First-principles data

formula & case & theory & remark & core-level Ga 2p binding-energy shift (relative to its element's mean in the defect-free film) [eV] \\
\hline
amorphous multicomponent oxide with In, Ga and Zn cations in a mole ratio of 1:3:2 & Ga atom (neighbours O at 1.83, 1.85 and 1.92 Å; H at 1.57 Å; nearest metal Ga at 2.88 Å; 1.57 Å from the defect) at an O vacancy holding one H (charge -1; as H on metal; the missing O was bonded to 1 In and 3 Ga; nearest metals Ga at 1.8 Å, Ga at 2.2 Å, In at 2.2 Å, Ga at 2.4 Å and Ga at 3.0 Å) & LAK ΔSCF on r2SCAN geometries & not checked against measurements; a learned potential made the glass; metals trap two of the electrons, and in HSE06 such forms are almost never as stable as charge +1; includes a lasting rearrangement of the glass; without the cell's charged background, about 0.2 eV higher per unit of positive charge & -0.19 \\